Formula; Space group; Case; Theory; Remark; Result
gas-phase dissociative ionization e⁻ + InCl(OiPr) → In(OiPr)⁺ + Cl + 2 e⁻; -; -; r²SCAN-D4//ωB97X-D3(BJ); not checked against measurements; thermodynamic threshold (T = 0 K) 10.39 eV
atomic Cl adsorbed on Ni/Si-terminated NiSi(111); -; -; detailed balance with unit sticking on rev-vdW-DF2; this method missed its lab check on binding energies; "log10 k_des (s⁻¹) at 200 °C -26.2; log10 k_des (s⁻¹) at 300 °C -19.2; log10 k_des (s⁻¹) at 400 °C -14.3"
amorphous Al2O3 with 7.2 OH per nm²; -; "reaction Mo(MeCp)(CO)2(NO) → Mo(MeCp)(CO)(NO)* + CO (Mo(MeCp)(CO)2(NO) = dicarbonyl(methylcyclopentadienyl)(nitrosyl)molybdenum) at a full inhibitor layer of aniline (bound by aniline + OH* → C6H6N* + H2O; 4.5 per nm²), 1.11 nm² cell, gas at 10 Pa"; transition-state theory on optB88-vdW//r²SCAN+rVV10; "not checked against measurements; a structure isn't fully relaxed; a surface atom is drawn up, over an unknown barrier; from a constrained structure, not a true saddle; one patch of a glass that a learned potential made; the final products' energy is unknown; the slab has a lower form; with estimated vibrations"; "log10 of the net turnover frequency in s⁻¹ at 150 °C, neglecting competing reactions -69.9; log10 of the net turnover frequency in s⁻¹ at 250 °C, neglecting competing reactions -57.0; log10 of the net turnover frequency in s⁻¹ at 350 °C, neglecting competing reactions -48.3"
rutile O₂Sn; No. 136; hydrogen replacing oxygen, charge state +1, free-carrier scattering neglected, defect concentration 1 × 10²⁰ cm⁻³, directionally averaged; PBEsol (partly with r²SCAN force constants) + T-matrix and Boltzmann transport; "the same calculation in r2SCAN missed its lab check on dopants that give free carriers; the defect's scattering is probably a little low; rough, as a distortion around the defect is nearly unstable"; "kL (T = 200 K) 37.6 W/m·K; kL (T = 400 K) 20.2 W/m·K; kL (T = 600 K) 13.8 W/m·K"
Cu2O(100) with 5.6 bridging OH per nm² (a model of copper's native oxide); -; reaction Si(nPr)(OMe)3 → Si(nPr)(OMe)2* + OMe* (Si(nPr)(OMe)3 = trimethoxy(propyl)silane), 1.43 nm² cell; optB88-vdW//r²SCAN+rVV10; "not checked against measurements; a product has no bond to the surface, and might desorb"; energy of the adsorbed products relative to the separated reactants, with surface annealing -1.29 eV
N-adsorbed Ge(100) (θ = 6.3 N/nm², clean starting surface: p(2×2), buckled dimers); -; reaction NH3(g) → N(surface) + 3/2 H2(g), cell area 1.28 nm²; r²SCAN+rVV10; "this method missed its lab check on metals; a rebuilt layer, which a real surface needn't reach"; mean reaction energy between zero coverage and this coverage 1.11 eV
the gas-phase dissociative electron attachment e⁻ + Me2SO → CH3SO + CH3⁻; -; parent molecule: dimethyl sulfoxide; PBE0-D3(BJ)//ωB97X-D3(BJ); not checked against measurements; thermodynamic threshold (T = 0 K) 2.25 eV
NbAs; I41md; free-standing 0.59 nm thick (001) film, 4 atomic layers, unlike faces with the top one Nb-terminated, with 8.3 N atoms/nm² adsorbed in an ordered layer on the top face, 300 K, current along the more conductive in-plane <100> axis; RPBE on rescaled r²SCAN geometries; not checked against measurements; "ballistic conductance per unit width 5.98 G₀/nm; ballistic conductance per unit cross-sectional area 0.780 ×10¹⁵ S/m²; ballistic conductance per unit area relative to bulk 14.6; bulk-normalized conductivity (CRTA, same τ as bulk) 11.1; ballistic conductance normalised by that of the bare film for the same transport direction 1.68"